{"compound": "disilicon dinitride oxide", "space_group": "Cmc21", "system": "Ni_Si center, charge +1, spin 5/2, about C1 symmetry, nucleus: Ni with 1 O at 1.75 Å and 3 N at 1.85 to 1.89 Å, part of the defect and with the most spin", "method": "PBEsol on HSE06 geometries", "remark": "transition-metal guests' couplings missed their lab check; much of the isotropic part may be the PAW potential's error; the orbital term is left out, and may be large", "isotropic ⁶¹Ni hyperfine interaction [MHz]": 32.7}